Calculated properties

With AM05, we obtain for CuS2O7 (P-1) (on the lattice of CdS2O7) (remark: doubtful: a missing or small moment may come from starting with too little spin, or none) a net spin moment of 0.00 Bohr magnetons per atom.
With DFT-PBEsol, we obtain for RbPrO2 (R-3m) a density of 5.918 g/cm³, an average nearest-neighbour interatomic distance of 2.518 Å, a unit-cell edge length a of 3.602 Å, a c-axis length of 19.36 Å and an average nearest-neighbor distance at the 3-coordinate O site of 2.380 Å.
With DD-r2SCANH, we obtain for C7H5IO2 (P21) (at 3 GPa) a calculated lowest direct bandgap of 3.413 eV.
With DFT-PBEsol, we obtain for Cd2Zn4Se3Te3 (P3m1) a unit-cell edge length a of 4.237 Å, a c-axis length of 20.89 Å, a density of 5.655 g/cm³ and an average nearest-neighbour interatomic distance of 2.553 Å.